Computed values

compound; theory; remark; d-band centre of top-layer Mo relative to the Fermi level [eV]; d-band centre of top-layer Zr relative to the Fermi level [eV]
Zr-substituted Mo(110) with 25% Zr in the first atomic layer; r²SCAN+rVV10; the added element's arrangement is assumed; -0.04; 1.48